r2SCAN+rVV10 run on perovskite BaTiO3 with 1 Si for Ti in 8 formula units, stress-free, space group Cm (remark: not checked against measurements; functionals give different forms of the perovskite cell) finished: largest deviation of Ba from its ideal lattice site = 0.22 angstrom